Ni3Te4 (P-3m1, trigonal)
functional: r2SCAN
remark: the magnetic order is undecided
largest atom-resolved magnetic moment: 0.23 μ_B
μ0M: 0.00 T
abs((N_↑ − N_↓)/(N_↑ + N_↓)) at EF: 0.00 %
energetic preference for ferromagnetism over the lowest-lying alternative ordering: -2 meV per magnetic atom

ZnAs2O4 (P21/c)
functional: r2SCAN
bulk modulus: 30 GPa